Simulation summary

rhombohedral LiIn2AsO6 (R3, rhombohedral) | r2SCAN shifted to the HSE06 gap | onset of direct absorption at 1 per μm: 4.33 eV | theoretical onset above band gap: 0.58 eV | onset of direct absorption at 10 per μm: 4.98 eV | direct absorption at 589 nm: 0.00 per μm | efficiency of an ideal solar cell 0.5 μm thick by direct absorption: 0.1 %
AgCuHfSe3 (Cmcm) | HSE06 hybrid DFT | theoretical band gap: 1.03 eV
LiAgF4 (C2/c) | r2SCAN meta-GGA | distance to the next valence band: 0.04 eV
tetragonal Ag2InGeS4 (I-4, tetragonal) | r2SCAN meta-GGA | plasma frequency: 1.85 eV | rms Fermi velocity: 2.77 ×10⁵ m/s | resistivity times mean free path: 40.5 ×10⁻¹⁶ Ω m² | lowest plasma frequency: 1.43 eV | highest plasma frequency: 2.03 eV | resistivity times mean free path along best axis: 33.0 ×10⁻¹⁶ Ω m²